At the r2SCAN level, an extra Ru atom in amorphous sp²-bonded BN (Fermi level at mid-gap) (remark: not checked against measurements; the glass is a bond-switching model) shows a most stable charge state of 0.00 e.

According to HSE06 on r2SCAN geometries, Cu on Ga's site at the As core of the 30° Shockley partial in AsGa (F-43m, cubic) (Burgers vector 1/6⟨112⟩, line along ⟨110⟩, glide plane (111), core structure: glide set, with its core atoms paired along the line, one defect per 16.0 Å of line) (remark: not checked against measurements) has a most stable charge state (at the core, Fermi level at mid-gap) of -2 e, a most stable charge state (in the bulk, Fermi level at mid-gap) of -2 e, a transition level above the bulk valence band (0/-1, in the bulk) of 0.12 eV and a transition level above the bulk valence band (-1/-2, in the bulk) of 0.49 eV.

At the PBEsol on r2SCAN geometries level, ordinary-density a-SiO₂ from a bond-switching model, with one extra Cu atom (Fermi level at mid-gap) (remark: not checked against measurements; the glass is a bond-switching model) shows a most stable charge state of 1 e.

At the r2SCAN+rVV10 on r2SCAN geometries level, interstitial Na in amorphous Si₄O₅N₂ (Fermi level at mid-gap) (remark: not checked against measurements; a learned potential made the glass) shows a most stable charge state of 1 e.

According to HSE06 on r2SCAN geometries, an extra Al atom in amorphous Zr2Al2O7 (Fermi level at mid-gap) (remark: not checked against measurements; a learned potential made the glass) has a most stable charge state of 3 e.

According to r2SCAN+rVV10 on r2SCAN geometries, interstitial Au in amorphous As₂Se₃ (Fermi level at mid-gap) (remark: the same calculation in r2SCAN missed its lab check; a learned potential made the glass; no lower charge was tried; the guest binds to a flaw of the glass in some cells) has a most stable charge state of -1 e.

According to DD-PBE0 on r2SCAN geometries, the In interstitial defect in hydrogenated amorphous silicon nitride with excess Si (SiN:H, 13 at.% H) (Fermi level at mid-gap) (remark: not checked against measurements; the glass is a bond-switching model) has a most stable charge state of 1 e.

At the PBEsol on r2SCAN geometries level, interstitial Cd in amorphous InGaZnO₄ (Fermi level at mid-gap) (remark: not checked against measurements; a learned potential made the glass) shows a most stable charge state of 2 e.